Calculated properties

With r²SCAN+rVV10, we obtain for BrGaHg2 (P21/m) a number of 5d electrons per mercury atom in filled states of 10, a band center ε_5d − EF of occupied Hg states of -7.14 eV, a number of 4s electrons per gallium atom in filled states of 1.9, a band center ε_4s − EF of occupied Ga states of -4.76 eV, a number of 4p electrons per gallium atom in filled states of 1.3 and a number of 4p electrons per bromine atom in filled states of 5.3.
With r²SCAN+U, we obtain for Ba3MnTa4O15 (P4/mbm) a number of 5p electrons per barium atom in filled states of 5.9, a VBM-referenced center of mass of the occupied Ba 5p partial DOS of -11.11 eV, a number of 3d electrons per manganese atom in filled states of 4.8, a VBM-referenced center of mass of the occupied Mn 3d partial DOS of -4.32 eV, a number of 5d electrons per tantalum atom in filled states of 2.3 and a VBM-referenced center of mass of the occupied Ta 5d partial DOS of -4.49 eV.